Simulation summary

Hf$_5$FeCo$_4$ (P4/mmm, #123) by r²SCAN => logarithmic volume derivative of the magnetic moment 1.89, B 152 GPa